Ca4Bi2O (I4/mmm), neutral Ca vacancy (10-fold site), 35-atom cell, from the pure elements
functional: rMS-RPBEl
remark: doubtful: it includes the strain energy of another functional's geometry
formation energy: 3.4 eV

rhombohedral ordered Ga$_{0.75}$Al$_{0.25}$As (R3m), neutral missing Al atom (site 1 of 2), 48-atom cell, from the pure elements
functional: PET-OMAD-S (machine-learned potential)
formation energy: 3.5 eV

tetragonal ScTi$_2$Ru$_3$ (P4/mmm), neutral antisite Ti on the Ru sublattice (next to 6 Ru, 4 Sc and 4 Ti), 54-atom cell, from the pure elements
functional: OFR2
remark: doubtful: it includes the strain energy of another functional's geometry
formation energy: 1.9 eV

monoclinic Hg$_3$Zn$_3$Se$_4$Te$_2$ (Cm), neutral missing Te atom (next to 2 Hg and 2 Zn), 36-atom cell, from the pure elements
functional: DFT-PBEsol
formation energy: 1.4 eV

rhombohedral Zr$_4$NbC$_5$ (R$\bar{3}$m), neutral missing Zr atom (site 1 of 2), 30-atom cell, from the pure elements
functional: MACE-MPA-0 (machine-learned potential)
formation energy: 7.3 eV

orthorhombic TlCdZrF$_7$ (Cmcm), neutral missing F atom (site 4 of 4), 40-atom cell, from the pure elements
functional: r2SCAN+rVV10
remark: doubtful: it includes the strain energy of another functional's geometry
formation energy: 5.7 eV

trigonal Mo$_2$SnS$_6$ (P3m1), neutral missing S atom (site 4 of 6), 36-atom cell, from the pure elements
functional: hybrid DFT (HSE06)
remark: doubtful: it includes the strain energy of another functional's geometry
formation energy: 3.5 eV

orthorhombic Sc$_5$SbBi$_4$ (Immm), neutral Cu interstitial defect, 30-atom cell, from the pure elements
functional: hybrid DFT (HSE06)
remark: doubtful: it includes the strain energy of another functional's geometry
formation energy: 0.5 eV

monoclinic Ge$_7$S$_2$Te$_5$ (Cm), neutral antisite S on the Te sublattice (site 1 of 5), 56-atom cell, from the pure elements
functional: r2SCAN+SOC
remark: doubtful: it includes the strain energy of another functional's geometry
formation energy: -0.2 eV

tetragonal ordered Zr$_2$Ge$_{0.5}$Si$_{0.5}$ (P4/mcc), neutral H interstitial defect, 24-atom cell, from the pure elements
functional: DFT-PBEsol
formation energy: -1.1 eV

monoclinic Hf$_2$Ti$_4$In$_3$ (C2/m), neutral antisite Hf on the In sublattice (next to 4 Hf, 2 In and 6 Ti), 27-atom cell, from the pure elements
functional: MACE-MPA-0 (machine-learned potential)
formation energy: 0.4 eV

tetragonal UAsS (P4/nmm), neutral missing S atom, 24-atom cell, from the pure elements
functional: DFT-PBEsol
formation energy: 4.8 eV

hexagonal Hf$_3$Cu$_4$Si$_2$ (P$\bar{6}$2m), neutral missing Cu atom (9-fold site), 27-atom cell, from the pure elements
functional: hybrid DFT (HSE06)
remark: doubtful: it includes the strain energy of another functional's geometry
formation energy: 0.9 eV

orthorhombic SrCaHgP$_2$ (Cmc2$_1$), neutral antisite Hg on the Ca sublattice, 30-atom cell, from the pure elements
functional: r2SCAN+D3(BJ)
formation energy: 3.5 eV

rhombohedral Ti$_4$WAl$_2$C$_3$ (R3m), neutral antisite Al on the W sublattice, 40-atom cell, from the pure elements
functional: DFT (r2SCAN)
formation energy: 1.0 eV

Al2Ge2O7 (P21/m), neutral Ge vacancy (site 1 of 2), 44-atom cell, from the pure elements
functional: DFT-PBEsol
formation energy: 8.6 eV

triclinic Nb$_5$S$_2$ (P$\bar{1}$), neutral S interstitial, 28-atom cell, S-rich
functional: WC
remark: doubtful: it includes the strain energy of another functional's geometry
formation energy: -1.0 eV

tetragonal La$_3$ScPd$_{12}$ (P4/mmm), neutral missing Pd atom (site 3 of 5), 32-atom cell, from the pure elements
functional: DFT (r2SCAN)
formation energy: 1.3 eV

Hf6Zr2C3N5 (Cm), neutral C vacancy (site 3 of 3), 48-atom cell, from the pure elements
functional: DFT-PBEsol
formation energy: 1.5 eV

trigonal ordered Sn$_{0.0625}$Si$_{0.9375}$ (P3m1), neutral missing Si atom (site 5 of 15), 64-atom cell, Si-rich
functional: DFT-PBEsol
remark: doubtful: the cell, or its vacuum, may be too small for this result
formation energy: 2.6 eV

Pd$_5$SnTe$_2$, neutral missing Pd atom (10-fold site) in a sheet, 32-atom cell, from the pure elements
functional: DFT (r2SCAN)
formation energy: 1.3 eV

HfGaAl2 (I4/mmm), neutral Hf vacancy, 36-atom cell, from the pure elements
functional: hybrid DFT (HSE06)
remark: doubtful: it includes the strain energy of another functional's geometry
formation energy: 3.0 eV

La6RuPt2Pd (R3), neutral Pt vacancy (next to 6 La and 1 Ru), 30-atom cell, from the pure elements
functional: PET-OMat-S (machine-learned potential)
formation energy: 2.4 eV

Sc4ZrN4 (I4/m), neutral Sc vacancy, 36-atom cell, from the pure elements
functional: hybrid DFT (HSE06)
remark: doubtful: it includes the strain energy of another functional's geometry
formation energy: 4.1 eV

trigonal NbW$_3$S$_7$Se (P3m1), neutral S interstitial, 36-atom cell, from the pure elements
functional: PET-MAD-S 1.6 (machine-learned potential)
remark: doubtful: it includes the strain energy of another functional's geometry
formation energy: 2.1 eV

monoclinic RbKAuSb (P2$_1$/m), neutral missing K atom, 32-atom cell, from the pure elements
functional: hybrid DFT (HSE06)
remark: doubtful: it includes the strain energy of another functional's geometry
formation energy: 1.7 eV

tetragonal YRh$_3$P (I4mm), neutral missing Rh atom (12-fold site), 25-atom cell, from the pure elements
functional: GAM
remark: doubtful: it includes the strain energy of another functional's geometry
formation energy: 2.0 eV

Cd3ZnSe3Te (Pm), neutral Zn-on-Cd antisite (site 1 of 3), 32-atom cell, from the pure elements
functional: hybrid DFT (HSE06)
formation energy: -0.1 eV

cubic MgTi$_3$C (Pm$\bar{3}$m), neutral missing C atom, 40-atom cell, from the pure elements
functional: DFT (r2SCAN)
formation energy: 3.2 eV

orthorhombic MoNiB$_2$ (Pnma), neutral antisite Ni on the Mo sublattice, 32-atom cell, from the pure elements
functional: r2SCAN+rVV10
formation energy: 2.1 eV

HfTa5C6 (P-3m1), neutral Ta-on-Hf antisite, 48-atom cell, from the pure elements
functional: hybrid DFT (HSE06)
remark: doubtful: it includes the strain energy of another functional's geometry
formation energy: 0.8 eV

PrFe4As12 (Im-3), neutral As-on-Fe antisite, 34-atom cell, from the pure elements
functional: vdW-DF2
remark: doubtful: it includes the strain energy of another functional's geometry
formation energy: 4.4 eV